Formula & Case & Functional & Remark & Result \\
\hline
non-crystalline In-Ga oxide of metal composition In:Ga = 1:1 & O atom (bonded to 1 In and 2 Ga; 2.55 Å from the defect) at interstitial H (charge -1; as H on metal; nearest metals In at 1.9 Å, In at 2.0 Å, Ga at 2.6 Å, In at 2.9 Å and Ga at 3.4 Å) & DFT-r2SCAN & such values missed their lab check; a learned potential made the glass; usually not the lowest form at this charge; includes a lasting rearrangement of the glass & ¹⁷O quadrupole coupling constant (C_Q) 5.63 MHz; asymmetry parameter of the nuclear quadrupole interaction 0.26 \\
non-crystalline InGaZnO$_{4}$ & O atom (bonded to 2 In and 1 Ga; 3.83 Å from the defect) at an O vacancy holding one H (charge +1; as H on metal; the missing O was bonded to 2 In and 1 Zn; nearest metals In at 2.0 Å, In at 2.2 Å, Zn at 2.6 Å, Ga at 3.4 Å and Ga at 3.6 Å) & LAK on r²SCAN geometries & such values missed their lab check; a learned potential made the glass; includes a lasting rearrangement of the glass & ¹⁷O quadrupole coupling constant (C_Q) 2.93 MHz \\
non-crystalline In–Ga–Zn oxide with [In]:[Ga]:[Zn] = 1:1:2 & O atom (bonded to 2 Ga and 1 Zn at 1.85 to 1.95 Å), quenched, defect-free, sample ID 3 & HSE06 on r²SCAN geometries & such values missed their lab check; a learned potential made the glass & ¹⁷O quadrupole coupling constant (C_Q) 3.57 MHz \\
non-crystalline In–Ga–Zn oxide with [In]:[Ga]:[Zn] = 1:2:1 & O atom (bonded to 1 In, 1 Ga and 2 Zn; to 1 In, 1 Ga and 1 Zn without the defect; 2.83 Å from the defect) at an O vacancy holding one H (charge -1; as H on metal; the missing O was bonded to 3 In and 1 Ga; nearest metals Ga at 2.3 Å, In at 2.3 Å, In at 2.4 Å, In at 2.5 Å and Zn at 3.1 Å) & LAK on r²SCAN geometries & such values missed their lab check; a learned potential made the glass; it may ionize in a larger cell; metals trap two of the electrons, and in HSE06 such forms are almost never as stable as charge +1; includes a lasting rearrangement of the glass & ¹⁷O quadrupole coupling constant (C_Q) 2.67 MHz \\